compound & space group & case & method & remark & result \\
\hline
cubic NpGa2 & Fd-3m, cubic & - & HSE06 & - & magnetic moment 1.40 μB/atom \\
cubic Cs6TeSO8F2 & F-43m, cubic & under biaxial strain of +3% in the (111) plane, other dimensions fixed & r2SCAN & - & energy relative to the unstrained cell 6.099 meV/atom; mean in-plane stress, positive in tension 1.441 GPa \\
triclinic C22H24S2 & P-1, triclinic & at a pressure of 2 GPa & r²SCAN+rVV10 & doubtful: the result may owe much to the strain of another method's geometry & electron effective mass 4.20 m_e \\
Mo2As2P & Cm & - & LDA & - & density of states within about 0.4 eV of the Fermi level 0.277 states/eV per atom \\
orthorhombic MnFe4Pt3Pd4 & Pmmm, orthorhombic & - & PBEsol+DMFT & not the ground state & theoretical band gap 0.00 eV \\
beta-arsenic tritelluride & - & (0001)-plane biaxial strain: +1.5% & HSE06+D3 & - & strain normal to the (0001) plane -1.884 % \\
CaPb2Te3 & Immm & on the lattice of CaSn2Te3 & r2SCAN & - & electron effective mass 0.16 m_e \\
tetragonal Ti2IrGe2 & P4/mbm, tetragonal & - & MACE-MPA-0 (machine-learned potential) & - & lowest optical phonon at the zone centre (negative if imaginary) 48.01 cm⁻¹ \\
trigonal ordered In0.5Al0.5As & P3m1, trigonal & - & HSE06 & - & theoretical smallest direct gap 1.185 eV \\
K2Mg2SbBi & P4mm & - & BLYP & - & theoretical smallest direct gap 0.759 eV \\
anorpiment (As2S3) & P-1 & at 0.5 GPa & PBEsol+D3(BJ) & doubtful: it relaxed to a cell whose proportions differ from the given one's by over 8% & hole mass (harmonic mean over directions) 0.919 m_e \\
rhombohedral ZnAl2C & R-3m, rhombohedral & - & PBEsol & - & theoretical band gap 0.00 eV \\